First-principles data

Formula, Symmetry, Case, Functional, Remark, Result
NiCu2Sn4, R-3m, -, HSE12s, -, calculated energy gap 0.00 eV
IrO₂, Pa-3, "cadmium-for-iridium substitution, dopant: Cd, 25%", WC, -, density of states within about 0.4 eV of the Fermi energy 0.577 states/eV per atom
Ge₈SiSn₃, P3m1, "aluminum-for-silicon substitution, 1/4 substitution", r2SCAN, -, cell length a 4.141 Å; lattice constant c 20.66 Å; average bond length at the dopant site (4 nearest neighbors) 2.499 Å; atomic volume change ΔΩ/Ω0 0.133 %
D022 Al₃V, I4/mmm, "lithium-for-aluminum substitution (site 2 of 2), 1/27 substitution", PBEsol+DMFT, -, largest paramagnetic-state d-shell local moment at long times 0.286 μB; maximum equal-time d-shell moment 1.874 μB
Hf₂S₁₀Ti₂Zr, P-3m1, "neutral vacancy on the sulfur sublattice (site 3 of 5), supercell size: 45 atoms, reference: pure elements", SevenNet-l3i5+D3(BJ) (machine-learned potential), -, ΔEf 3.49 eV
Co₄Ni₅, I4/mmm, -, EAM (force field), -, compression modulus 179 GPa
Mo₂SSe₂Te, -, "antimony-for-tellurium substitution in a sheet, dopant: Sb, 12.5%", PBEsol, doubtful, valence band maximum below the vacuum level 5.19 eV
SeTe₃W₂, P2/m, "2D sheet, 2L", rev-vdW-DF2, -, valence band maximum below the vacuum level 4.50 eV